At the rev-vdW-DF2 level, RuCl(CO)2 on the (0001) surface of ruthenium shows a Bader net charge Q_ads of -0.73 e, a ΔΦ (after minus before adsorption) at one adsorbate per 1.02 nm² of 0.31 eV and a wavenumber of the stiffest harmonic adsorbate mode of 1784 cm-1.
According to r2SCAN+rVV10, Hf0.5Zr0.5O2:La (Pca2₁, 6.25% cation-site substitution, 1.56% of O sites vacant for charge balance) (Hf15Zr15La2O63 SQS supercell, one configuration, matched to the polar phase's (001) plane at +3% biaxial strain, own lowest-energy orientation) has an ECN of La of 6.5, a mean bond distance of La to its bonded neighbours of 2.411 Å, an ECN of Hf of 6.4, a mean bond distance of Hf to its bonded neighbours of 2.138 Å, an ECN of Zr of 6.2 and a mean bond distance of Zr to its bonded neighbours of 2.145 Å.
At the PBE0-D3(BJ)/SMD//B3LYP-D4 with no outer waters level, the conversion of singlet octahedral [GeF4(OH)(H2O)]⁻ to singlet trigonal bipyramidal [GeF4(OH)]⁻ in aqueous solution (water gained or lost referenced to the liquid) (remark: not checked against measurements) shows a standard Gibbs free energy change at 25 °C of -9.4 kJ/mol.
According to a collision-limit estimate on r2SCAN-D4//PBE0-D3(BJ), the gas-phase reaction V(NtBu)(OMe)3 → V(NtBu)(OMe)2 + OMe (remark: not checked against measurements) has an upper bound on log10(k∞/s⁻¹) at 200 °C of -20.5, an upper bound on log10(k∞/s⁻¹) at 300 °C of -13.6 and an upper bound on log10(k∞/s⁻¹) at 400 °C of -8.7.
At the HSE06 (partly with r2SCAN force constants) + T-matrix and Boltzmann transport level, C incorporated on the O sublattice (CO) in α-Ga2O3 (q = +4, C relaxed into a vacancy–C_i-like complex, phonon–electron scattering omitted, n_def = 1 × 10^20 cm^-3, directional avg.) (remark: the same calculation in r2SCAN missed its lab check on dopants that give free carriers; the defect's scattering is probably a little low) shows a lattice thermal conductivity at 300 K with defect scattering from force-constant changes only of 8.98 W/(m K).
At the ωB97X-D3(BJ) level, gaseous SbH2(tBu)⁺ (doublet, cation of: (tert-butyl)dihydridoantimony) shows a zero-point energy of 3.668 eV.
According to r2SCAN on HSE06 geometries, a Hf monovacancy (VHf) in zircon-type HfSiO4 (charge +2, spin 1, about C2 symmetry, nucleus: O with 1 Si at 1.63 Å and 2 Hf at 2.12 to 2.33 Å, 2.65 Å from the atom with the most spin, mean of 2 alike) (remark: the state is in doubt; in a test radical the isotropic part was over 25% off the all-electron value) has a ¹⁷O Fermi contact term of -5.73 MHz and an anisotropic ¹⁷O hyperfine coupling constant b (A∥ = a + 2b) of -5.11 MHz.
At the r2SCAN+rVV10 level, initially clean InP(110) with 8.2 adsorbed HF molecules per nm² (1.47 nm^2 surface supercell) (remark: a rebuilt layer, which a real surface needn't reach) shows a broken backbonds per supercell of 12.
According to HSE06 ΔSCF, an Al atom (bonded to 4 O at 1.81 to 2.04 Å; 1.5 Å from the defect's centre; 1.0 Å into the amorphous Al2O3 from the interface) at an O vacancy (charge 0; 1.0 Å into the amorphous Al2O3 from the interface) in a stack of amorphous HfO2 on an amorphous Al2O3 substrate (remark: atoms' shifts narrowly missed their lab check; one small model of the interface; the frozen core made Al's shifts 12% off in test molecules) has a ΔE_B(Al 2p) referenced to the average line position inside the a-Al2O3 layer without the defect of -0.98 eV.
At the a collision-limit estimate on r2SCAN-D4//PBE0-D3(BJ) level, the gas-phase reaction InBr3(OMe2) → InBr3 + Me2O (remark: not checked against measurements) shows an upper bound on log10(k∞/s⁻¹) at 200 °C of 8.0, an upper bound on log10(k∞/s⁻¹) at 300 °C of 9.7 and an upper bound on log10(k∞/s⁻¹) at 400 °C of 10.9.
According to optB88-vdW//rev-vdW-DF2, CN on Ir(211) (cell cross-section 1.09 nm^2) has an adlayer energy of formation normalized per adsorbate, 0.9 adsorbates per nm², reference gases CH4, NH3 and H2 of 1.66 eV, an adlayer energy of formation normalized per adsorbate, 2.7 adsorbates per nm², reference gases CH4, NH3 and H2 of 1.66 eV, an adlayer energy of formation normalized per adsorbate, 4.6 adsorbates per nm², reference gases CH4, NH3 and H2 of 1.92 eV, an adlayer energy of formation normalized per adsorbate, 5.5 adsorbates per nm², reference gases CH4, NH3 and H2 of 2.00 eV, an adlayer energy of formation normalized per adsorbate, 6.4 adsorbates per nm², reference gases CH4, NH3 and H2 of 2.08 eV and an adlayer energy of formation normalized per adsorbate, 8.2 adsorbates per nm², reference gases CH4, NH3 and H2 of 2.21 eV.
According to r2SCAN with half a core hole, an O atom (neighbours Ga at 1.87 Å (which has 4 O), Zn at 1.90 Å (4 O), In at 2.10 Å (5 O)) in amorphous InGaZnO4 (defect-free, quenched sample 2, 1 eV broadening, energy scale calibrated to ZnO's measured peak) (remark: not checked against measurements; a learned potential made the glass) has a X-ray absorption cross-section σ at O K-edge peak 1 of 2 of 0.91 Mb and an oxygen K-edge photoabsorption cross section at peak 2 of 2 of 1.16 Mb.
According to optB88-vdW//rev-vdW-DF2, Mo(PhEt) adsorbed on Mo(110) precovered with 8.0 O per nm² (1.12 nm² cell, PhEt: ethylbenzene) (remark: the same calculation in rev-vdW-DF2 missed its lab check on clean surfaces; it binds differently on the clean surface) has an E_ads − E_ads(clean surface), positive if weaker of 0.78 eV.
At the ωB97M(2)//PBE0-D3(BJ) level, the gas-phase reaction Pd(tfac)2 → Pd(tfac) + tfac (tfac: trifluoroacetylacetonato) (remark: not checked against measurements) shows an enthalpy of bond dissociation at 298 K of 358.0 kJ/mol.
At the HSE06 on r2SCAN+rVV10 geometries level, a free-standing (112) film of 3 cation layers cut from tetragonal (P42/nmc) Hf0.5Zr0.5O2 (indexed on a 3.6 × 3.6 × 5.2 Å cell, Hf and Zr in alternate planes, bare, held to its symmetry) (remark: not checked against measurements; keeps its phase only while its symmetry is held; the k-mesh can miss a band edge) shows an E_vac − E_VBM averaged over both surfaces of 6.65 eV, an E_ea averaged over the two sides of 1.76 eV and a theoretical energy band gap (counting any surface states) of 4.9 eV.
At the transition-state theory on ωB97M-V//r2SCAN+rVV10 level, the reaction [C6H4N3]* + HfCp(NMe2)3 → NMe2* + [C6H4N3]Hf(C5H5)(NMe2)2 (HfCp(NMe2)3 = (cyclopentadienyl)tris(dimethylamido)hafnium) at a full inhibitor layer of benzotriazole (bound by benzotriazole + OH* → C6H4N3* + H2O; 2.1 per nm²), less one molecule per cell, on amorphous SiO2 with 4.1 OH per 100 Å² of surface (A = 1.45 nm², P = 10 Pa) (remark: not checked against measurements; an unconfirmed saddle; one patch of a glass that a learned potential made; the reference layer relaxed to a lower form; the slab has a lower form; with estimated vibrations) shows a log10 of the first-order rate constant for reaction of the adsorbed species, in s⁻¹, at 250 °C of 4.5.